r2SCAN meta-GGA gives an O atom (bonded to 2 In and 1 Ga at 1.80 to 2.15 Å) in amorphous InGaZnO4 of low density (5.53 g/cm³) (defect-free, quenched sample 2) (remark: such values missed their lab check; a learned potential made the glass) a nuclear quadrupole coupling constant C_Q of ¹⁷O of 5.95 MHz and a ηQ of 0.46.